DFT results

formula & system & theory & specific surface energy [J m⁻²] \\
\hline
CuPt-ordered In₀.₅Ga₀.₅As(112̄0) & 8.4-Å-thick slab & DFT-PBE & 0.44 \\